First-principles data

| compound | symmetry | system | functional | remark | result |
|---|---|---|---|---|---|
| indium gallium zinc oxide | R3m, #160 | Gd-for-In substitution (Gd_In), ordered model, neutral, 1e20 defects/cm³ | r2SCAN + T-matrix and Boltzmann transport | this method missed its lab check; the real, disordered material conducts heat much less well | mean inverse phonon lifetime at 0.5 THz from the defect mass difference alone 0.0022 ns⁻¹; mean inverse phonon lifetime at 1 THz from the defect mass difference alone 0.038 ns⁻¹; mean inverse phonon lifetime at 1.5 THz from the defect mass difference alone 0.24 ns⁻¹; mean inverse phonon lifetime at 2 THz from the defect mass difference alone 1.1 ns⁻¹; mean inverse phonon lifetime at 3 THz from the defect mass difference alone 9.1 ns⁻¹; mean inverse phonon lifetime at 4 THz from the defect mass difference alone 15 ns⁻¹ |
| 4H-SiC | P63mc | Ir on C's site, 4H polytype, quasi-cubic (k) C site, charge -1, Ir relaxed off the site, no free-carrier scattering, 1e20 defects/cm³ | HSE06 (partly with r2SCAN force constants) + T-matrix and Boltzmann transport | the same calculation in r2SCAN missed its lab check on dopants that give free carriers; from a small supercell, whose images affect the defect strongly | mean inverse phonon lifetime at 2 THz from the defect mass difference alone 4.9 ns⁻¹; mean inverse phonon lifetime at 3 THz from the defect mass difference alone 64 ns⁻¹; mean inverse phonon lifetime at 4 THz from the defect mass difference alone 800 ns⁻¹; mean inverse phonon lifetime at 6 THz from the defect mass difference alone 140 ns⁻¹; mean inverse phonon lifetime at 8 THz from the defect mass difference alone 63 ns⁻¹; mean inverse phonon lifetime at 12 THz from the defect mass difference alone 80 ns⁻¹ |